First-principles data

Crystal & Symmetry & Case & Method & Remark & Result & lab value \\
\hline
Co$_{3}$Cr & Pmmn, #59 & fixed CrRu$_{3}$ cell & PBEsol & doubtful & density of states within about 0.2 eV of the Fermi level 1.129 states/eV per atom; spin polarisation near the Fermi level -44.44 %; shear modulus (Hill average) 68.40 GPa; Young's modulus (Hill average) 126.0 GPa; largest spin moment on one atom 2.544 μB; Poisson's ratio (Hill average) -0.079 & - \\
La$_{3}$LuNi$_{4}$Sn$_{2}$ & Amm2, #38 & - & PBEsol & - & density of states within about 0.2 eV of the Fermi level 0.697 states/eV per atom & - \\
GeOs$_{3}$ & P6$_{3}$/mmc, #194 & - & r²SCAN & - & density of states within about 0.2 eV of the Fermi level 1.062 states/eV per atom & - \\
Ba$_{3}$Ga$_{2}$Ge$_{2}$ & Immm, #71 & - & OFR2 & - & density of states within about 0.2 eV of the Fermi level 0.372 states/eV per atom & - \\
AsB$_{3}$In$_{2}$Sb$_{4}$ & R3m, #160 & - & PBEsol & - & density of states within about 0.2 eV of the Fermi level 0.191 states/eV per atom & - \\
post-perovskite Fe2O3 & Cmcm & - & r²SCAN & - & density of states within about 0.2 eV of the Fermi level 0.227 states/eV per atom; spin polarisation near the Fermi level 55.19 %; largest spin moment on one atom 4.111 μB & Fe2O3 (α, corundum, R-3c): ordered moment 5 μB (for Fe) \\
N$_{2}$NbTi & P4/mmm, #123 & (001) plane strained biaxially by -1.6% & LAK & - & density of states within about 0.2 eV of the Fermi level 0.445 states/eV per atom; mean Fermi velocity 7.944 10⁵ m/s & - \\
hcp Cr & P63/mmc & - & r²SCAN+rVV10 & - & density of states within about 0.2 eV of the Fermi level 1.244 states/eV per atom; mean Fermi velocity 3.666 10⁵ m/s; energy relative to the bcc structure 471.9 meV/atom & - \\
Ge$_{3}$Ti$_{2}$Zr$_{2}$ & C2/m, #12 & - & r²SCAN & - & density of states within about 0.2 eV of the Fermi level 0.593 states/eV per atom & - \\
Y2NiPdGa & Imm2 & - & r²SCAN & - & density of states within about 0.2 eV of the Fermi level 0.597 states/eV per atom & - \\
Co$_{2}$Fe$_{5}$Pt & R3m, #160 & - & PBEsol & - & density of states within about 0.2 eV of the Fermi level 0.893 states/eV per atom; spin polarisation near the Fermi level -58.73 %; largest spin moment on one atom 2.742 μB & - \\
Mn2B & I4/mcm & at 6 GPa & optB88-vdW & - & density of states within about 0.2 eV of the Fermi level 0.799 states/eV per atom & - \\
RbSe$_{2}$Tm & R$\bar{3}$m, #166 & - & PBEsol & - & density of states within about 0.2 eV of the Fermi level 2.251 states/eV per atom; mean Fermi velocity 0.549 10⁵ m/s; spin polarisation near the Fermi level -90.36 %; largest spin moment on one atom 1.587 μB & - \\
niobium dioxide (NbO$_{2}$) & I4$_{1}$/amd, #141 & - & HSE06 & - & density of states within about 0.2 eV of the Fermi level 0.182 states/eV per atom; shear modulus (Hill average) 109.3 GPa; Young's modulus (Hill average) 280.1 GPa; energy relative to the I41/a structure 99.92 meV/atom; Poisson's ratio (Hill average) 0.281; longitudinal speed of sound in a polycrystal 7.780 km/s & NbO2 (tetragonal, I41/a): shear modulus 97.19 GPa (296 K, Hill average from single-crystal constants, ultrasonic pulse), Poisson's ratio 0.318 (298 K, Hill average from single-crystal constants, ultrasonic pulse), longitudinal speed of sound 7.877 km/s (298 K, Hill average from single-crystal constants, ultrasonic pulse) \\
In4N3P & R3m & - & r²SCAN+rVV10 & - & density of states within about 0.2 eV of the Fermi level 0.078 states/eV per atom & - \\
AgInSn & F$\bar{4}$3m, #216 & - & PBEsol+SOC & - & density of states within about 0.2 eV of the Fermi level 0.364 states/eV per atom; mean Fermi velocity 9.065 10⁵ m/s & - \\
Ga2AlN2P & P3m1 & - & LDA (VWN) & - & density of states within about 0.2 eV of the Fermi level 0.085 states/eV per atom & - \\
Ag$_{2}$Pd$_{5}$Sb & I4/mmm, #139 & - & HSE06 & - & density of states within about 0.2 eV of the Fermi level 0.312 states/eV per atom & - \\
Au$_{4}$CaIn$_{2}$Sn & R$\bar{3}$m, #166 & - & v2-sregTM & - & density of states within about 0.2 eV of the Fermi level 0.365 states/eV per atom & - \\
Ga$_{2}$NSc$_{6}$ & Fm$\bar{3}$m, #225 & - & r²SCAN & - & density of states within about 0.2 eV of the Fermi level 0.916 states/eV per atom; shear modulus (Hill average) 55.79 GPa; Young's modulus (Hill average) 137.3 GPa; elastic constant C11 140.0 GPa; elastic constant C12 57.49 GPa; elastic constant C44 68.28 GPa & - \\
AuCo$_{2}$Sn$_{4}$ & R$\bar{3}$m, #166 & at 2.5 GPa & LDA & - & density of states within about 0.2 eV of the Fermi level 0.506 states/eV per atom & - \\
C$_{4}$SiTaTi$_{2}$ & P3m1, #156 & (10$\bar{1}$0) plane strained biaxially by -4.5% & PBEsol & - & density of states within about 0.2 eV of the Fermi level 0.262 states/eV per atom; energy relative to the unstrained cell 49.56 meV/atom; mean in-plane stress, positive in tension -14.04 GPa & - \\
CuGdIn & P$\bar{6}$2m, #189 & - & rMS-RPBEl & - & density of states within about 0.2 eV of the Fermi level 0.533 states/eV per atom; spin polarisation near the Fermi level -5.84 %; largest spin moment on one atom 6.922 μB & - \\
Mg$_{2}$Pd$_{3}$Pt & Cmmm, #65 & (001) in-plane biaxial strain of +2.25%, no out-of-plane cell relaxation & mBEEF & - & density of states within about 0.2 eV of the Fermi level 0.447 states/eV per atom & - \\
Se$_{2}$SnTe$_{2}$Zr & P$\bar{3}$m1, #164 & - & LDA & - & density of states within about 0.2 eV of the Fermi level 0.204 states/eV per atom & - \\
chromium phosphide (CrP) & Cmcm, #63 & - & LDA & - & density of states within about 0.2 eV of the Fermi level 0.965 states/eV per atom; mean Fermi velocity 2.414 10⁵ m/s & - \\
CoFe$_{3}$Mn$_{2}$ & C2/m, #12 & (001) plane strained biaxially by -0.8% & PBEsol & doubtful & density of states within about 0.2 eV of the Fermi level 1.287 states/eV per atom; spin polarisation near the Fermi level 0.06 %; largest spin moment on one atom 1.461 μB; energy relative to the unstrained cell 1.751 meV/atom; mean in-plane stress, positive in tension -3.266 GPa & - \\
B2 InRh & - & - & LDA & - & density of states within about 0.2 eV of the Fermi level 0.640 states/eV per atom; mean Fermi velocity 3.647 10⁵ m/s & - \\
Al$_{2}$Co$_{4}$NiPt & Cmmm, #65 & - & PBEsol & - & density of states within about 0.2 eV of the Fermi level 1.087 states/eV per atom; spin polarisation near the Fermi level -59.25 %; largest spin moment on one atom 1.229 μB & - \\
Co8Cu & I4/mmm & - & HSE06 & doubtful: it relaxed to a cell whose proportions differ from the given one's by over 8% & density of states within about 0.2 eV of the Fermi level 0.279 states/eV per atom; spin polarisation near the Fermi level -23.98 %; largest spin moment on one atom 2.232 μB & - \\
GePtZn$_{2}$ & P6$_{3}$/mmc, #194 & (0001) plane strained biaxially by +1.5% & PBEsol & - & density of states within about 0.2 eV of the Fermi level 0.163 states/eV per atom; energy relative to the unstrained cell 6.877 meV/atom; mean in-plane stress, positive in tension 4.638 GPa & - \\
Bi$_{2}$LaSi & P4/mmm, #123 & fixed LaGeBi$_{2}$ cell & MS-PBEl & doubtful & density of states within about 0.2 eV of the Fermi level 0.628 states/eV per atom; mean Fermi velocity 6.891 10⁵ m/s & - \\